Relaxed structures from a DFT study of an adlayer of NiCp on Ni/Si-terminated NiSi(010) (axes b < a < c)

They can include metastable forms and reference structures, such as a clean host or a free molecule. Learned potentials proposed many of the starting structures, and made any amorphous part.

A slab (C30H30Ni66Si60), relaxed in rev-vdW-DF2 with the first 48 atoms held:
186
Lattice="15.2252 0 0 -4.7476 11.3801 0 0 0 27.5" pbc="T T F"
Ni 6.304 1.151 6
Ni 13.917 1.151 6
Ni 0.941 2.584 6
Ni 8.554 2.584 6
Si 3.21 2.788 6
Si 10.822 2.788 6
Si -1.292 3.429 6
Si 6.32 3.429 6
Ni 2.184 4.944 6
Ni 9.797 4.944 6
Ni 4.434 6.378 6
Ni 12.046 6.378 6
Si -0.91 6.582 6
Si 6.702 6.582 6
Si 2.2 7.222 6
Si 9.813 7.222 6
Ni -1.936 8.738 6
Ni 5.677 8.738 6
Ni 0.314 10.171 6
Ni 7.926 10.171 6
Si 2.582 10.375 6
Si 10.195 10.375 6
Si -1.92 11.015 6
Si 5.693 11.015 6
Si 4.785 0.365 7.682
Si 12.397 0.365 7.682
Si 0.283 1.005 7.682
Si 7.895 1.005 7.682
Ni 2.552 1.209 7.682
Ni 10.164 1.209 7.682
Ni 4.801 2.643 7.682
Ni 12.414 2.643 7.682
Si 0.665 4.158 7.682
Si 8.277 4.158 7.682
Si 3.775 4.798 7.682
Si 11.388 4.798 7.682
Ni -1.569 5.003 7.682
Ni 6.044 5.003 7.682
Ni 0.681 6.436 7.682
Ni 8.294 6.436 7.682
Si 4.157 7.952 7.682
Si 11.77 7.952 7.682
Si -0.345 8.592 7.682
Si 7.268 8.592 7.682
Ni 1.924 8.796 7.682
Ni 9.537 8.796 7.682
Ni -3.439 10.229 7.682
Ni 4.174 10.229 7.682
Si 10.774 2.817 9.278
Si -1.218 3.417 9.322
Ni 4.463 6.352 9.316
Si -0.969 6.593 9.295
Si 2.236 7.189 9.307
Si 2.495 10.396 9.271
Si 5.754 10.978 9.305
Ni 6.252 1.149 9.382
Ni 13.943 1.118 9.366
Ni 0.967 2.576 9.374
Ni 8.531 2.586 9.361
Si 3.253 2.816 9.398
Si 6.299 3.41 9.358
Ni 2.205 4.908 9.408
Ni 9.773 4.952 9.355
Ni 12.009 6.394 9.381
Si 6.735 6.548 9.374
Si 9.789 7.224 9.375
Ni -1.981 8.731 9.373
Ni 5.695 8.683 9.374
Ni 7.946 10.141 9.38
Ni 0.251 10.187 9.366
Si 10.228 10.354 9.399
Si -1.963 11.003 9.361
Ni 12.43 2.65 10.839
Ni 4.144 10.206 10.801
Si 7.939 0.955 10.946
Ni 10.196 1.215 10.938
Ni 0.662 6.417 10.877
Ni 1.92 8.785 10.939
Si 12.331 0.382 11.001
Ni 2.562 1.224 11.007
Si 11.438 4.789 10.982
Ni -1.516 4.99 11.002
Ni 6.105 4.96 11.028
Si 4.048 7.901 10.994
Si -0.339 8.599 10.986
Si 4.731 0.341 11.142
Si 0.315 1.009 11.059
Si 0.653 4.14 11.095
Si 8.355 4.155 11.111
Si 3.83 5.07 11.124
Ni 8.298 6.43 11.127
Si 7.284 8.56 11.071
Ni 9.529 8.77 11.067
Ni 4.763 2.63 11.155
Si 11.763 7.958 11.157
Ni -3.436 10.258 11.167
Ni 5.548 8.744 12.4
Ni 13.842 1.124 12.479
Ni 6.396 1.006 12.56
Ni 8.654 2.437 12.571
Si 10.921 2.857 12.597
Si 6.535 3.236 12.568
Ni 9.901 4.91 12.6
Ni 2.163 4.962 12.567
Ni 12.069 6.277 12.627
Si 6.472 6.622 12.608
Si -0.908 6.677 12.608
Ni -1.871 8.763 12.607
Ni 0.359 10.062 12.632
Ni 7.716 10.211 12.581
Si 2.672 10.347 12.602
Ni 0.78 2.569 12.677
Si 13.744 3.39 12.722
Si 1.77 7.288 12.741
Si 10.041 10.437 12.676
Si 5.455 11.005 12.654
Si 9.885 7.193 12.808
Si 3.047 2.712 12.856
Ni 4.021 6.744 12.95
Si -1.852 11.084 12.883
Ni 4.677 4.296 13.137
Ni 8.512 0.266 14.104
Ni 12.055 4.05 14.145
Ni 9.286 8.933 14.139
Ni 0.121 7.915 14.184
Ni 2.466 1.292 14.456
C 6.436 6.276 14.51
C 5.206 7.157 14.719
C 5.921 4.889 14.79
H 5.258 8.239 14.855
C 4.102 6.35 15.024
H 8.878 3 15.084
C 4.536 4.961 15.076
H 7.347 6.553 15.052
H 12.272 6.773 15.086
H 0.591 10.62 15.065
H 6.58 4.108 15.169
H 7.512 10.963 15.318
H 10.861 1.195 15.353
C 8.756 1.964 15.396
H -0.863 5.064 15.417
C 12.214 5.737 15.416
H 3.149 6.685 15.421
C 0.421 9.604 15.416
H 10.171 11.26 15.413
H 2.489 8.747 15.499
C 9.811 1.01 15.562
H 3.965 4.219 15.61
C -1.909 4.842 15.614
C 8.222 10.181 15.57
C 9.644 10.341 15.632
H 1.948 3.768 15.737
C 1.424 8.618 15.673
H -1.805 9.536 15.696
C 7.537 1.334 15.798
H 6.546 1.783 15.784
C 11.021 5.044 15.804
H 10.011 5.436 15.751
C -0.845 9.037 15.786
C 7.915 8.846 15.925
H 0.082 1.869 16.009
C 2.148 2.724 15.972
H 6.922 8.424 16.021
C 10.216 9.085 16.007
C 1.151 1.713 16.117
C 12.796 3.611 16.123
C 4.491 11.18 16.064
C 7.84 0.015 16.221
C 3.426 2.116 16.215
H 4.402 2.589 16.221
C 0.777 7.455 16.196
C 9.138 8.161 16.173
H 11.269 8.862 16.157
C 11.388 3.752 16.258
C -0.616 7.732 16.284
H 5.037 10.277 16.331
C 1.812 0.493 16.42
H 13.376 2.735 16.402
C 3.213 0.749 16.479
H 1.26 6.536 16.524
H 9.234 7.131 16.502
H 2.381 10.682 16.621
H -3.404 10.924 16.646
H 3.982 0.029 16.735
H 10.71 3.006 16.656
H -1.368 7.06 16.678

A slab (C30H30Ni66Si60), relaxed in rev-vdW-DF2 with the first 48 atoms held:
186
Lattice="15.2252 0 0 -4.7476 11.3801 0 0 0 27.5" pbc="T T F"
Ni 6.304 1.151 6
Ni 13.917 1.151 6
Ni 0.941 2.584 6
Ni 8.554 2.584 6
Si 3.21 2.788 6
Si 10.822 2.788 6
Si -1.292 3.429 6
Si 6.32 3.429 6
Ni 2.184 4.944 6
Ni 9.797 4.944 6
Ni 4.434 6.378 6
Ni 12.046 6.378 6
Si -0.91 6.582 6
Si 6.702 6.582 6
Si 2.2 7.222 6
Si 9.813 7.222 6
Ni -1.936 8.738 6
Ni 5.677 8.738 6
Ni 0.314 10.171 6
Ni 7.926 10.171 6
Si 2.582 10.375 6
Si 10.195 10.375 6
Si -1.92 11.015 6
Si 5.693 11.015 6
Si 4.785 0.365 7.682
Si 12.397 0.365 7.682
Si 0.283 1.005 7.682
Si 7.895 1.005 7.682
Ni 2.552 1.209 7.682
Ni 10.164 1.209 7.682
Ni 4.801 2.643 7.682
Ni 12.414 2.643 7.682
Si 0.665 4.158 7.682
Si 8.277 4.158 7.682
Si 3.775 4.798 7.682
Si 11.388 4.798 7.682
Ni -1.569 5.003 7.682
Ni 6.044 5.003 7.682
Ni 0.681 6.436 7.682
Ni 8.294 6.436 7.682
Si 4.157 7.952 7.682
Si 11.77 7.952 7.682
Si -0.345 8.592 7.682
Si 7.268 8.592 7.682
Ni 1.924 8.796 7.682
Ni 9.537 8.796 7.682
Ni -3.439 10.229 7.682
Ni 4.174 10.229 7.682
Si 10.829 2.829 9.33
Si -1.27 3.393 9.32
Ni 4.439 6.362 9.346
Si -0.905 6.603 9.348
Si 2.2 7.156 9.312
Si 2.558 10.417 9.318
Si -1.938 10.984 9.338
Si 5.71 10.954 9.308
Ni 13.919 1.132 9.365
Ni 6.268 1.156 9.377
Ni 0.944 2.583 9.359
Ni 8.541 2.598 9.368
Si 3.226 2.806 9.369
Si 6.298 3.428 9.376
Ni 2.172 4.911 9.392
Ni 9.793 4.95 9.359
Ni 12.04 6.385 9.369
Si 6.712 6.557 9.359
Si 9.818 7.22 9.358
Ni -1.957 8.722 9.369
Ni 5.671 8.699 9.378
Ni 0.28 10.175 9.355
Ni 7.939 10.161 9.363
Si 10.213 10.365 9.374
Ni 1.886 8.791 10.84
Ni 10.175 1.207 10.851
Ni -1.535 4.994 10.92
Si 12.361 0.404 11.013
Si 7.917 0.94 10.979
Si 0.302 1.015 11.029
Ni 2.553 1.21 10.958
Ni 12.43 2.675 11.029
Si 8.314 4.193 11.05
Si 11.433 4.769 11.012
Si 3.799 4.863 11.047
Si 4.067 7.971 11.01
Si -0.358 8.568 11.039
Si 7.312 8.593 11.018
Ni 9.563 8.784 11.03
Ni 4.135 10.253 11.012
Si 4.702 0.346 11.07
Ni 4.759 2.629 11.099
Si 0.662 4.154 11.094
Ni 6.081 5.008 11.074
Ni 0.66 6.446 11.074
Ni 8.312 6.454 11.068
Si 11.776 7.976 11.082
Ni -3.436 10.269 11.108
Ni 5.628 8.807 12.421
Ni 6.33 0.974 12.509
Ni 13.885 1.166 12.528
Ni 8.621 2.478 12.479
Si 6.533 3.201 12.53
Ni 7.855 10.172 12.54
Ni 0.863 2.522 12.641
Ni 2.19 4.946 12.575
Ni 9.858 4.863 12.552
Ni 12.04 6.314 12.56
Si 6.598 6.731 12.59
Ni -1.924 8.715 12.59
Ni 0.257 10.113 12.587
Si 10.111 10.485 12.645
Si 10.859 2.762 12.697
Si -1.236 3.481 12.717
Ni 4.344 6.509 12.681
Si -0.941 6.603 12.735
Si 9.908 7.155 12.707
Si 2.18 7.312 12.687
Si 2.54 10.255 12.689
Si 5.744 11.093 12.654
Si 3.077 2.671 12.817
Si -1.888 11.061 12.848
Ni 4.662 4.184 13.137
Ni 9.42 8.894 14.053
Ni 10.071 1.295 14.191
Ni -1.697 5.102 14.22
Ni 1.763 8.867 14.245
Ni 2.443 1.288 14.421
C 6.699 6.437 14.594
C 5.228 6.58 14.691
H 7.375 7.259 14.835
H 8.023 4.65 14.895
C 7.017 5.073 14.886
C 4.699 5.269 14.93
C 5.824 4.344 15.037
H 4.729 7.511 14.967
H 11.69 3.191 15.143
H 3.593 10.673 15.105
H 3.704 5.105 15.336
H -0.233 7.179 15.264
H -4.087 10.671 15.264
H 5.781 3.319 15.4
C 8.943 0.106 15.487
H 7.53 1.842 15.486
C 12.344 3.962 15.524
H -0.633 9.831 15.533
C 10.399 9.931 15.533
H 11.024 5.758 15.557
C 0.493 7.899 15.612
H 11.601 8.045 15.58
C 8.524 1.45 15.684
C 11.998 5.318 15.741
C 10.642 8.539 15.697
C 0.289 9.297 15.744
C 8.998 10.171 15.738
H 8.501 11.135 15.652
C 10.327 0.012 15.844
H -0.948 2.855 15.792
H 1.255 3.505 15.832
H 6.18 10.489 15.8
C -1.497 3.789 15.854
C 1.853 7.608 15.949
C 1.804 2.585 16.013
H 3.928 3.271 15.977
H 2.306 6.62 15.962
C 9.387 7.919 16.004
C 9.651 2.193 16.141
C 3.225 2.46 16.058
C 8.385 8.931 16.051
C 1.249 1.298 16.247
C -2.058 5.994 16.192
H 9.226 6.864 16.216
C 1.526 9.876 16.15
H 0.192 1.062 16.316
C 3.554 1.102 16.282
C 10.761 1.298 16.256
C -0.989 5.049 16.27
C 2.492 8.832 16.288
H 7.338 8.774 16.298
H 1.712 10.931 16.336
C 2.33 0.378 16.398
H 4.554 0.691 16.375
H 9.666 3.254 16.381
H -1.988 7.043 16.469
H 11.755 1.557 16.611
H 0.02 5.263 16.612
H 3.521 8.953 16.616
H -2.503 10.698 16.623

A slab (C30H30Ni66Si60), relaxed in rev-vdW-DF2 with the first 48 atoms held:
186
Lattice="15.2252 0 0 -4.7476 11.3801 0 0 0 27.5" pbc="T T F"
Ni 6.304 1.151 6
Ni 13.917 1.151 6
Ni 0.941 2.584 6
Ni 8.554 2.584 6
Si 3.21 2.788 6
Si 10.822 2.788 6
Si -1.292 3.429 6
Si 6.32 3.429 6
Ni 2.184 4.944 6
Ni 9.797 4.944 6
Ni 4.434 6.378 6
Ni 12.046 6.378 6
Si -0.91 6.582 6
Si 6.702 6.582 6
Si 2.2 7.222 6
Si 9.813 7.222 6
Ni -1.936 8.738 6
Ni 5.677 8.738 6
Ni 0.314 10.171 6
Ni 7.926 10.171 6
Si 2.582 10.375 6
Si 10.195 10.375 6
Si -1.92 11.015 6
Si 5.693 11.015 6
Si 4.785 0.365 7.682
Si 12.397 0.365 7.682
Si 0.283 1.005 7.682
Si 7.895 1.005 7.682
Ni 2.552 1.209 7.682
Ni 10.164 1.209 7.682
Ni 4.801 2.643 7.682
Ni 12.414 2.643 7.682
Si 0.665 4.158 7.682
Si 8.277 4.158 7.682
Si 3.775 4.798 7.682
Si 11.388 4.798 7.682
Ni -1.569 5.003 7.682
Ni 6.044 5.003 7.682
Ni 0.681 6.436 7.682
Ni 8.294 6.436 7.682
Si 4.157 7.952 7.682
Si 11.77 7.952 7.682
Si -0.345 8.592 7.682
Si 7.268 8.592 7.682
Ni 1.924 8.796 7.682
Ni 9.537 8.796 7.682
Ni -3.439 10.229 7.682
Ni 4.174 10.229 7.682
Si 3.153 2.811 9.286
Si 6.37 3.412 9.319
Si 6.645 6.604 9.286
Si 9.863 7.205 9.319
Si 10.138 10.397 9.286
Si -1.87 10.999 9.319
Ni 6.319 1.119 9.359
Ni 13.884 1.147 9.368
Ni 0.908 2.596 9.375
Ni 8.566 2.567 9.378
Si 10.853 2.783 9.378
Si -1.311 3.408 9.351
Ni 2.151 4.941 9.368
Ni 9.811 4.912 9.359
Ni 4.401 6.389 9.375
Ni 12.058 6.36 9.378
Si -0.879 6.576 9.378
Si 2.181 7.201 9.351
Ni -1.921 8.706 9.359
Ni 5.644 8.734 9.368
Ni 0.326 10.154 9.378
Ni 7.893 10.183 9.375
Si 2.613 10.37 9.377
Si 5.674 10.995 9.351
Ni 4.795 2.643 10.853
Ni 8.287 6.437 10.853
Ni -3.445 10.23 10.853
Si 4.726 0.377 11.023
Si 0.318 1.007 10.99
Ni 2.583 1.218 10.979
Ni 10.177 1.193 10.989
Si 8.219 4.17 11.023
Si 3.81 4.801 10.99
Ni -1.556 4.987 10.989
Ni 6.075 5.011 10.979
Si 11.711 7.964 11.022
Si 7.303 8.594 10.99
Ni 1.937 8.78 10.989
Ni 9.568 8.804 10.979
Si 12.407 0.37 11.13
Si 7.922 0.968 11.051
Ni 12.419 2.654 11.132
Si 0.675 4.163 11.13
Si 11.415 4.761 11.051
Ni 0.686 6.447 11.132
Si 4.167 7.957 11.13
Si -0.318 8.555 11.051
Ni 4.179 10.241 11.132
Ni 6.256 1.096 12.488
Ni 9.748 4.889 12.488
Ni -1.985 8.682 12.488
Ni 13.995 1.157 12.591
Ni 0.992 2.498 12.62
Ni 8.419 2.594 12.57
Si 3.263 2.892 12.609
Ni 2.262 4.95 12.591
Ni 4.485 6.292 12.621
Ni 11.912 6.387 12.57
Si 6.755 6.685 12.609
Ni 5.755 8.743 12.591
Ni 7.977 10.085 12.62
Ni 0.179 10.18 12.57
Si 10.248 10.478 12.609
Si 10.722 2.794 12.727
Si 6.162 3.372 12.658
Si -1.01 6.588 12.727
Si 9.655 7.166 12.658
Si 2.482 10.381 12.727
Si -2.078 10.959 12.658
Si -1.173 3.459 12.768
Si 2.32 7.253 12.768
Si 5.812 11.046 12.768
Ni 1.013 0.269 14.109
Ni 4.505 4.063 14.109
Ni 7.998 7.856 14.108
Ni 9.962 1.317 14.202
Ni -1.77 5.11 14.202
Ni 1.722 8.904 14.202
H 7.285 0.762 15.074
H 10.778 4.562 15.07
H -0.955 8.352 15.073
H 3.452 1.132 15.214
H 1.424 2.925 15.187
H 6.945 4.923 15.215
H 4.92 6.719 15.186
H 10.438 8.719 15.211
H 8.41 10.512 15.187
H 12.682 2.694 15.418
H 0.952 6.487 15.419
H 4.447 10.28 15.422
C 2.421 0.929 15.498
C 8.286 0.944 15.46
C 1.346 1.876 15.465
C 5.914 4.722 15.498
C 11.778 4.74 15.457
C 4.84 5.67 15.465
C 0.045 8.532 15.459
C 9.408 8.516 15.496
C 8.332 9.463 15.465
C 12.796 3.753 15.634
C 1.065 7.546 15.635
C 4.559 11.339 15.636
C 8.83 2.204 15.832
H 8.317 3.162 15.8
C 12.325 6 15.832
H 11.814 6.958 15.8
C 0.592 9.792 15.833
H 0.08 10.75 15.802
C 0.17 1.206 15.931
C 3.662 5.002 15.929
C 7.156 8.793 15.932
H 14.408 1.644 16.038
C 5.389 3.478 15.973
H 2.675 5.441 16.035
C 8.886 7.271 15.971
H 6.169 9.23 16.04
C -2.849 11.064 15.973
H 5.956 2.564 16.135
H 9.454 6.357 16.131
H -2.281 10.151 16.134
C 10.473 0.617 16.158
C -1.262 4.408 16.158
C 2.233 8.201 16.157
C 10.166 1.994 16.286
C 4.008 3.668 16.254
C -1.565 5.786 16.287
C 7.504 7.458 16.254
C 1.928 9.579 16.287
C -4.231 11.252 16.255
H 11.408 0.142 16.442
H -0.328 3.93 16.444
H 3.167 7.725 16.442
H 10.822 2.758 16.686
H 3.336 2.923 16.664
H -0.908 6.547 16.689
H 6.834 6.712 16.665
H 2.584 10.342 16.688
H 10.324 10.506 16.665

A slab (C30H30Ni66Si60), relaxed in rev-vdW-DF2 with the first 48 atoms held:
186
Lattice="15.2252 0 0 -4.7476 11.3801 0 0 0 27.5" pbc="T T F"
Ni 6.304 1.151 6
Ni 13.917 1.151 6
Ni 0.941 2.584 6
Ni 8.554 2.584 6
Si 3.21 2.788 6
Si 10.822 2.788 6
Si -1.292 3.429 6
Si 6.32 3.429 6
Ni 2.184 4.944 6
Ni 9.797 4.944 6
Ni 4.434 6.378 6
Ni 12.046 6.378 6
Si -0.91 6.582 6
Si 6.702 6.582 6
Si 2.2 7.222 6
Si 9.813 7.222 6
Ni -1.936 8.738 6
Ni 5.677 8.738 6
Ni 0.314 10.171 6
Ni 7.926 10.171 6
Si 2.582 10.375 6
Si 10.195 10.375 6
Si -1.92 11.015 6
Si 5.693 11.015 6
Si 4.785 0.365 7.682
Si 12.397 0.365 7.682
Si 0.283 1.005 7.682
Si 7.895 1.005 7.682
Ni 2.552 1.209 7.682
Ni 10.164 1.209 7.682
Ni 4.801 2.643 7.682
Ni 12.414 2.643 7.682
Si 0.665 4.158 7.682
Si 8.277 4.158 7.682
Si 3.775 4.798 7.682
Si 11.388 4.798 7.682
Ni -1.569 5.003 7.682
Ni 6.044 5.003 7.682
Ni 0.681 6.436 7.682
Ni 8.294 6.436 7.682
Si 4.157 7.952 7.682
Si 11.77 7.952 7.682
Si -0.345 8.592 7.682
Si 7.268 8.592 7.682
Ni 1.924 8.796 7.682
Ni 9.537 8.796 7.682
Ni -3.439 10.229 7.682
Ni 4.174 10.229 7.682
Si -1.29 3.389 9.332
Ni 4.452 6.371 9.34
Si -0.916 6.594 9.345
Si 2.208 7.154 9.306
Si 9.811 7.202 9.342
Ni 0.286 10.171 9.342
Si 2.572 10.416 9.321
Si -1.942 10.971 9.336
Si 5.72 10.969 9.317
Ni 13.908 1.127 9.369
Ni 6.283 1.154 9.372
Ni 0.924 2.572 9.375
Ni 8.555 2.601 9.391
Si 3.199 2.798 9.356
Si 10.84 2.813 9.351
Si 6.317 3.428 9.363
Ni 2.161 4.913 9.378
Ni 9.798 4.944 9.364
Ni 12.031 6.376 9.368
Si 6.735 6.579 9.377
Ni -1.964 8.714 9.368
Ni 5.683 8.711 9.384
Ni 7.938 10.168 9.35
Si 10.216 10.387 9.356
Ni 1.89 8.791 10.825
Ni 10.21 1.192 10.907
Ni -1.556 4.994 10.933
Si 4.717 0.337 11.043
Si 7.943 0.931 10.977
Ni 2.534 1.181 10.957
Ni 4.758 2.618 11.043
Si 11.422 4.78 11.039
Si 3.796 4.863 11.011
Ni 6.077 5.019 11.043
Si 4.079 7.982 11.005
Si -0.359 8.557 11.024
Si 7.318 8.625 11.038
Ni 9.565 8.809 10.95
Ni 4.165 10.255 11.02
Si 12.4 0.369 11.066
Si 0.268 0.962 11.053
Ni 12.427 2.658 11.062
Si 0.633 4.164 11.071
Si 8.327 4.24 11.059
Ni 0.651 6.446 11.062
Ni 8.327 6.505 11.12
Si 11.739 7.969 11.073
Ni -3.459 10.248 11.109
Ni 8.617 2.5 12.445
Ni 6.334 0.966 12.482
Si 6.525 3.194 12.463
Ni 2.179 4.957 12.532
Ni 5.634 8.791 12.456
Ni 13.912 1.107 12.596
Ni 0.855 2.529 12.577
Ni 9.854 4.947 12.572
Ni 12.012 6.357 12.584
Si 6.588 6.701 12.604
Ni -1.933 8.685 12.575
Ni 0.285 10.09 12.562
Ni 7.899 10.141 12.63
Si 3.072 2.718 12.711
Si 10.842 2.821 12.712
Si -1.246 3.451 12.734
Ni 4.334 6.498 12.651
Si -0.951 6.581 12.727
Si 2.181 7.317 12.664
Si 2.564 10.247 12.684
Si 5.772 11.077 12.717
Si 9.9 7.316 12.82
Si 10.163 10.368 12.801
Si -1.851 10.998 12.756
Ni 4.655 4.173 13.091
Ni 2.391 1.265 14.194
Ni 10.012 1.344 14.187
Ni -1.719 5.092 14.215
Ni 1.799 8.856 14.244
Ni 9.451 8.943 14.386
C 6.627 6.217 14.563
C 5.162 6.424 14.677
C 6.887 4.839 14.839
H 7.877 4.383 14.858
C 4.583 5.134 14.921
H 7.338 6.982 14.851
C 5.661 4.161 15.012
H 4.712 7.373 14.975
H 3.37 10.861 15.106
H 11.456 3.42 15.191
H 3.572 4.981 15.292
H 0.119 6.87 15.264
H 7.424 2.061 15.359
H 5.557 3.136 15.36
H 11.05 6.076 15.4
C 8.749 0.274 15.481
H -0.061 0.887 15.514
C 12.171 4.147 15.546
H -0.711 9.432 15.509
C 8.391 1.638 15.606
C 11.963 5.545 15.648
C 0.712 7.704 15.613
H 6.858 8.637 15.648
C 0.981 1.1 15.735
H 1.034 3.342 15.682
C 0.283 9.055 15.733
C 1.559 2.399 15.811
C 2.037 0.146 15.9
C 10.11 0.125 15.9
C 13.517 3.858 15.938
C 7.908 8.79 15.88
H -2.803 10.444 15.871
H 5.908 10.569 15.948
H 8.074 11.026 15.872
H 13.966 2.869 15.983
H 2.696 6.735 16.019
C 2.094 7.637 15.977
C 8.54 10.055 16.014
C 3.258 0.867 16.113
C 2.956 2.249 16.068
C 9.532 2.345 16.082
C -2.04 6.131 16.09
H 8.745 6.707 16.149
C 8.898 7.783 16.122
C 1.411 9.827 16.14
H 3.659 3.058 16.228
H 4.233 0.428 16.295
C 10.595 1.408 16.273
H 9.582 3.412 16.289
C -1.083 5.087 16.287
H -1.867 7.191 16.26
C 2.526 8.946 16.304
H 1.432 10.901 16.31
C 10.127 8.436 16.432
C 9.895 9.826 16.384
H 3.52 9.229 16.638
H 11.585 1.637 16.659
H -0.07 5.209 16.662
H 11.057 7.95 16.713
H 10.601 10.588 16.666

A slab (C35H35Ni67Si60), relaxed in rev-vdW-DF2 with the first 48 atoms held:
197
Lattice="15.2252 0 0 -4.7476 11.3801 0 0 0 27.5" pbc="T T F"
Ni 6.304 1.151 6
Ni 13.917 1.151 6
Ni 0.941 2.584 6
Ni 8.554 2.584 6
Si 3.21 2.788 6
Si 10.822 2.788 6
Si -1.292 3.429 6
Si 6.32 3.429 6
Ni 2.184 4.944 6
Ni 9.797 4.944 6
Ni 4.434 6.378 6
Ni 12.046 6.378 6
Si -0.91 6.582 6
Si 6.702 6.582 6
Si 2.2 7.222 6
Si 9.813 7.222 6
Ni -1.936 8.738 6
Ni 5.677 8.738 6
Ni 0.314 10.171 6
Ni 7.926 10.171 6
Si 2.582 10.375 6
Si 10.195 10.375 6
Si -1.92 11.015 6
Si 5.693 11.015 6
Si 4.785 0.365 7.682
Si 12.397 0.365 7.682
Si 0.283 1.005 7.682
Si 7.895 1.005 7.682
Ni 2.552 1.209 7.682
Ni 10.164 1.209 7.682
Ni 4.801 2.643 7.682
Ni 12.414 2.643 7.682
Si 0.665 4.158 7.682
Si 8.277 4.158 7.682
Si 3.775 4.798 7.682
Si 11.388 4.798 7.682
Ni -1.569 5.003 7.682
Ni 6.044 5.003 7.682
Ni 0.681 6.436 7.682
Ni 8.294 6.436 7.682
Si 4.157 7.952 7.682
Si 11.77 7.952 7.682
Si -0.345 8.592 7.682
Si 7.268 8.592 7.682
Ni 1.924 8.796 7.682
Ni 9.537 8.796 7.682
Ni -3.439 10.229 7.682
Ni 4.174 10.229 7.682
Si 10.802 2.811 9.33
Si -1.252 3.406 9.303
Ni 2.161 4.927 9.341
Ni 12.042 6.375 9.341
Si -0.908 6.622 9.337
Si 2.191 7.182 9.313
Ni -1.944 8.745 9.34
Si 10.169 10.363 9.324
Ni 13.927 1.136 9.356
Ni 6.286 1.151 9.378
Ni 0.948 2.568 9.387
Ni 8.541 2.571 9.358
Si 3.219 2.736 9.378
Si 6.34 3.42 9.357
Ni 9.765 4.924 9.374
Ni 4.431 6.377 9.361
Si 6.702 6.572 9.35
Si 9.82 7.198 9.353
Ni 5.663 8.703 9.403
Ni 7.917 10.148 9.371
Ni 0.298 10.181 9.373
Si 2.584 10.411 9.364
Si -1.881 11.039 9.357
Si 5.663 10.972 9.356
Ni 12.452 2.691 10.941
Si 3.792 4.796 10.927
Ni -1.574 5.022 10.908
Ni 1.869 8.777 10.9
Ni -3.424 10.219 10.921
Si 12.381 0.422 10.968
Si 0.322 0.935 11.033
Ni 10.191 1.215 10.955
Si 0.599 4.22 11.005
Si 11.39 4.788 11.011
Ni 6.079 4.991 11.022
Ni 8.287 6.399 11.025
Si 11.783 7.939 11.035
Si 7.326 8.533 11.023
Ni 9.598 8.761 11.042
Si 4.807 0.348 11.134
Si 7.883 1.05 11.065
Ni 2.596 1.168 11.125
Ni 4.849 2.655 11.078
Si 8.229 4.111 11.104
Ni 0.643 6.494 11.071
Si 4.05 7.936 11.076
Si -0.416 8.566 11.06
Ni 4.127 10.243 11.075
Ni 2.159 5.017 12.445
Ni 8.014 10.163 12.425
Ni 13.889 1.164 12.493
Ni 0.879 2.586 12.459
Ni 5.643 8.725 12.451
Ni 8.819 2.592 12.643
Si 3.121 2.894 12.615
Ni 9.817 4.883 12.594
Ni 4.403 6.268 12.627
Ni 12.014 6.322 12.582
Ni 0.176 10.055 12.631
Ni 6.303 1.032 12.687
Si 11.061 2.804 12.714
Si -1.228 3.493 12.708
Si 6.665 6.688 12.709
Si 9.895 7.16 12.672
Ni -2.029 8.636 12.665
Si 10.272 10.433 12.734
Si 5.948 10.99 12.671
Si -0.939 6.563 12.769
Si 2.2 7.307 12.815
Si 2.418 10.022 12.782
Si -1.972 10.897 12.752
Si 5.444 4.007 13.01
Ni 8.596 0.245 13.139
Ni -1.733 5.065 14.237
Ni 8.351 6.589 14.17
Ni 10.493 1.23 14.273
C 8.084 3.294 14.347
Ni 3.584 4.279 14.289
C 6.589 3.357 14.412
Ni 1.617 8.8 14.431
Ni -3.41 10.409 14.38
C 6.157 1.919 14.532
C 7.305 1.115 14.731
C 8.513 1.951 14.708
H 8.636 4.155 14.729
H 5.154 1.654 14.871
H 1.172 5.465 14.992
H 7.906 9.182 15.023
H 0.092 1.413 15.056
H 7.289 0.136 15.189
H 10.988 4.013 15.154
H -1.035 8.479 15.241
H 6.042 9.978 15.188
H 6.288 3.949 15.289
H 12.647 0.571 15.369
C 8.05 8.191 15.442
H 0.031 10.954 15.422
C 0.591 0.577 15.546
H 9.246 1.84 15.55
C 11.932 4.416 15.506
C 2.074 5.075 15.455
H 3.469 6.839 15.534
H 2.758 1.177 15.554
H 13.252 2.6 15.612
H 5.961 7.377 15.593
H 10.263 8.07 15.601
C 13.13 3.668 15.747
C 3.29 5.788 15.733
H 11.541 6.617 15.676
C 7.032 7.226 15.719
C 9.304 7.587 15.744
C -0.063 8.723 15.662
C 1.991 0.448 15.798
C 11.662 0.591 15.838
H 1.519 2.938 15.762
C 2.262 3.722 15.844
C 12.209 5.777 15.802
C 0.504 10.034 15.751
C 5.979 10.866 15.81
H 9.371 10.55 15.991
C 10.437 10.756 16.008
C 0.882 7.822 16.22
C 3.595 3.582 16.339
C -1.106 4.565 16.252
C 4.213 4.866 16.289
C -1.68 5.863 16.282
C 7.669 6.059 16.256
C 9.059 6.275 16.268
H 0.76 6.758 16.344
C 1.756 9.924 16.43
C -2.544 10.575 16.449
H -0.115 4.289 16.594
H 5.206 5.113 16.645
H 7.184 5.157 16.613
H 9.804 5.57 16.623
C -3.786 9.921 16.578
H 4.042 2.677 16.744
H -1.216 6.768 16.65
C 2.003 8.566 16.691
H -1.598 10.202 16.82
H 2.387 10.742 16.755
C 5.105 11.006 16.907
C 11.307 1.383 16.99
H 11.281 8.972 17.081
H 2.866 8.162 17.215
H 4.321 10.302 17.17
H 11.814 2.282 17.327
C 10.21 0.788 17.624
H 9.711 1.168 18.515
